Computed values

oxygen diffusion along the Σ11 (113)[1-10] symmetric tilt grain boundary in face-centered cubic copper was studied in RPBE (remark: the same calculation in r2SCAN missed its lab check), where its migration barrier of the interstitial O (along [1-10]) equals 0.59 eV and its migration barrier of the interstitial O (along [33-2]) equals 0.74 eV.